Formula & System & Method & Remark & Result \\
\hline
pseudomorphic Os on Rh(111) & - & rev-vdW-DF2 & the same calculation in r2SCAN+rVV10 missed its lab check on wetting & layer 1 addition energy per atom, relative to the equilibrium bulk metal (negative: wets) 0.42 eV; incremental formation energy per atom of layer 2 vs. unstrained bulk metal -0.07 eV; incremental formation energy per atom of layer 3 vs. unstrained bulk metal 0.03 eV; change in surface free energy from the first ML at 0 K, with the metal chemical potential set to the bulk metal 1.08 J/m^2; first-layer binding energy per atom with respect to isolated gas-phase atoms (positive if bound) 8.29 eV; burial energy per atom of the first monolayer, below the substrate's top layer -0.40 eV \\
gaseous SiCl2Br & name: bromodichlorosilyl radical & ωB97M-V without VV10//ωB97X-D3(BJ) & - & molecular dipole moment 0.61 D \\
β-phase Si$_{3}$N$_{4}$(0001) at coverages of 6.0 NH$_{2}$ nm⁻² and 6.0 NH nm⁻² & reaction N-SiH(NMe2)2* + NH2 → N-Si(NMe2)2* + NH3 (hydrogen abstraction by a radical; following N-H* + SiH(NMe2)3 → N-SiH(NMe2)2* + HNMe2; the grafted Si is bonded to one NH of the surface), 1.50 nm² supercell & HSE06-D3(BJ)//r2SCAN+rVV10 & not checked against measurements; no other adsorption site was searched & E$_{ads}$ before reaction (negative = bound) -0.18 eV \\
monoclinic hafnium oxide & complex of Hf-site In and a vacancy on the O sublattice ($\mathrm{In_{Hf}}$–$\mathrm{V_{O}}$), charge -1, on the O site with 3 Hf at 2.04 to 2.14 Å, atom: Hf with 6 O at 2.00 to 2.23 Å, 2.2 Å from the defect & HSE06 ΔSCF on r2SCAN geometries & such values missed their lab check, which had only other elements; the frozen core may make Hf's shifts 10 to 20% too large & Hf 4f XPS chemical shift relative to the defect-free host -0.49 eV \\
bixbyite indium oxide & complex of In-site Mg and a vacancy on the In sublattice ($\mathrm{Mg_{In}}$–$\mathrm{V_{In}}$), charge -1, spin 1/2, on the In site with 6 O at a mean 2.18 Å and the In site with 6 O at a mean 2.19 Å, about C1 symmetry, nucleus: O with 4 In at 2.16 to 2.26 Å, 3.61 Å from the atom with the most spin & DD-PBE0 on HSE06 geometries & - & isotropic part of the ¹⁷O hyperfine tensor -5.17 MHz; ¹⁷O anisotropic HFCC A$_{aniso}$ (A∥ = A$_{iso}$ + 2A_aniso) -3.04 MHz; ¹⁷O quadrupole coupling constant -1.27 MHz; integrated spin magnetization in the atom's Voronoi volume 0.016 electrons \\
the reaction Ru(tmm)(CO)3* → Ru(CO)3* + tmm* on Ru(0001) precovered with 3.8 NH per nm² & 1.59 nm² cell, tmm: trimethylenemethane & optB88-vdW//rev-vdW-DF2 & the same calculation in rev-vdW-DF2 missed its lab check on clean surfaces' barriers; the barrier may be too high, as the path starts above the reactants' lowest state; DFT didn't follow the whole path; the clean surface's value is doubtful & E$_{TS}$(covered) − E$_{TS}$(clean), both relative to the gas phase 0.89 eV \\
amorphous HfO2 between TiN(111) electrodes with 5.2 more O per nm² & N atom (bonded to 6 Ti at 2.03 to 2.14 Å; 1.1 Å into the electrode from the electrode's outer plane) in a stack & LAK ΔSCF on r2SCAN geometries & atoms' shifts narrowly missed their lab check; one small model of the interface; the stack has a lower, rebuilt form & N 1s binding energy relative to the Fermi level, calibrated to one measured line 397.64 eV; N 1s core-level shift relative to the mean binding energy inside the electrode 0.65 eV \\
m-zirconia & Zr-site Zn ($\mathrm{Zn_{Zr}}$), direction-averaged, q = -2, n$_{def}$ = 1e20 cm⁻³, carrier-phonon scattering not included & HSE06 (partly with r2SCAN force constants) + T-matrix and Boltzmann transport & the same calculation in r2SCAN missed its lab check on dopants that give free carriers; the defect's scattering is probably a little low; the host's anharmonic force constants fit less well than usual & suppression of the phonon thermal conductivity at 300 K 21 %; 1/κ$_{defective}$ − 1/κ$_{pristine}$ at 300 K 24 m K/kW \\